1. FeRhSi2 (P4/mmm, #123), using the FeCoSi2 cell parameters: r2SCAN+SOC DOS within ~0.2 eV of EF 0.340 states/eV per atom, largest atomic spin magnetic moment 1.038 Bohr magnetons, magnitude of the largest atomic orbital magnetic moment 0.007 Bohr magnetons
2. NbV3C4 (Pm-3m, #221): LDA DOS within ~0.2 eV of EF 0.528 states/eV per atom
3. RhPt (P4/nmm, #129): SOGGA DOS within ~0.2 eV of EF 1.606 states/eV per atom, avg. Fermi velocity vF 3.546 10⁵ m/s, direction-averaged Drude plasma frequency 7.689 eV, in-plane Drude plasma frequency 8.025 eV, c-axis Drude plasma frequency 6.970 eV, direction-averaged ρλ 4.255 10⁻¹⁶ Ω m²
4. HfTiTe4 (P2/m), at 6 GPa: rVV10 DOS within ~0.2 eV of EF 0.385 states/eV per atom